Calculated properties

Compound; Space group; System; Theory; Remark; Calculated smallest direct gap [eV]
Sr3CaS4; P4/mmm; -; WC; -; 2.388
LiCaN; Pnma; -; r²SCAN; -; 1.901
BiLaCa2O6; C2/m; -; HISS; -; 4.058
GaSnAgF6; P312; P = 20 GPa; PBEsol; -; 1.989
AgNCO; Cmcm; -; LDA; doubtful: it relaxed to a cell whose proportions differ from the given one's by over 8%; 1.901
Li3ReO4; I-42m; at 10 GPa; evGW0@r2SCAN; -; 2.346
ZnSn2PbS4; Cm; biaxial ε∥ = -3%, (100) plane; r2SCAN+SOC; -; 1.450
LiPF6; Fm-3m; -; HSE06; -; 10.35